Computed values

We ran DFT-r2SCAN on the Σ7 (321)[-111] symmetric tilt grain boundary in bcc W (pulled along its normal at 0 K with the lateral lattice held, 60-site bicrystal 5.5 Å across at its narrowest with boundaries 13 Å apart, 450 eV cutoff, strain counted from the clean bicrystal's length) and found that its distance between the W-W neighbours that the load stretches most (at 0% strain) is 2.84 Å and its r$_{void}$ (largest void, to the closest nucleus) at 0% applied strain is 2.1 Å.